Calculated properties

[DFT (LDA)] polar orthorhombic (Pca21) Hf₀.₅Zr₀.₅O₂, (001) film, -1% biaxial strain, Hf₁₆Zr₁₆O₆₄ SQS cell, homogeneous polarization switching with polar and spacer layers interchanged (remark: the same calculation in r2SCAN+rVV10 missed its lab check; real films switch at far lower fields): intrinsic coercive field from the path's steepest slope (forward) = 14.9 MV/cm, intrinsic coercive field from the path's steepest slope (backward) = 14.8 MV/cm